Simulation summary

[DD-r2SCANH] Ca4BiTe2Br [I4/mmm], Se substituting for Te, 1 in 10: theoretical maximum bandgap in the neighbourhood of the Fermi energy = 2.249 eV, theoretical energy gap between occupied and unoccupied states = 2.249 eV
[RS-DDH] layered LiNbO2, Co_Nb defect, 1 in every 8 substituted: theoretical maximum bandgap in the neighbourhood of the Fermi energy = 0.469 eV, theoretical energy gap between occupied and unoccupied states = 0.469 eV, net μ_spin per cell = 4 μB, maximum local spin moment = 2.502 μB
[HSE] kaliochalcite (KH3Cu2S2O10), Li_Cu defect, 1 in every 4 substituted (remark: doubtful): theoretical maximum bandgap in the neighbourhood of the Fermi energy = 2.747 eV, theoretical energy gap between occupied and unoccupied states = 1.391 eV, net μ_spin per cell = 2 μB, maximum local spin moment = 1.028 μB
[HISS] pyrochlore In2Si2O7: theoretical maximum bandgap in the neighbourhood of the Fermi energy = 4.976 eV, theoretical energy gap between occupied and unoccupied states = 4.976 eV
[HSE] monoclinic Ag2CdSnSSe3 [Cm, #8]: theoretical maximum bandgap in the neighbourhood of the Fermi energy = 0.852 eV, theoretical energy gap between occupied and unoccupied states = 0.852 eV
[optB88-vdW] tetragonal Ge7Si3 [I-4m2, #119], Sb_Ge defect (site 3 of 4), 1 in every 21 substituted: theoretical maximum bandgap in the neighbourhood of the Fermi energy = 0.549 eV, theoretical energy gap between occupied and unoccupied states = 0.000 eV
[DD-PBE0] orthorhombic W2S3Se [Imm2, #44], neutral Se_W defect (next to 4 S and 2 Se), simulation box of 24 atoms: theoretical maximum bandgap in the neighbourhood of the Fermi energy = 0.410 eV, theoretical energy gap between occupied and unoccupied states = 0.309 eV
[HISS] Bi2SSe2, 2D form: theoretical maximum bandgap in the neighbourhood of the Fermi energy = 1.773 eV, theoretical energy gap between occupied and unoccupied states = 1.773 eV
[HSE] tetragonal Zn2TiO4: theoretical maximum bandgap in the neighbourhood of the Fermi energy = 4.116 eV, theoretical energy gap between occupied and unoccupied states = 4.116 eV; vs observed: Zn2TiO4 (cubic inverse spinel, Fd-3m): optical gap = 3.44 eV (direct Tauc plot, phase assigned within multiphase powder, diffuse reflectance Tauc plot)
[SCAN+rVV10] monoclinic KCu3Se2 [C2/m, #12], neutral K_i defect, simulation box of 36 atoms: theoretical maximum bandgap in the neighbourhood of the Fermi energy = 0.390 eV, theoretical energy gap between occupied and unoccupied states = 0.000 eV
[r2SCAN+D4] rhombohedral Zn2In3AlO8 [R-3m, #166], neutral V_O defect (next to 3 In and 1 Zn), simulation box of 28 atoms: theoretical maximum bandgap in the neighbourhood of the Fermi energy = 1.237 eV, theoretical energy gap between occupied and unoccupied states = 1.237 eV
[GW (G₀W₀@r2SCAN)] MnHfAs2O8 [I-4m2] (remark: not the ground state): theoretical maximum bandgap in the neighbourhood of the Fermi energy = 4.171 eV, theoretical energy gap between occupied and unoccupied states = 4.171 eV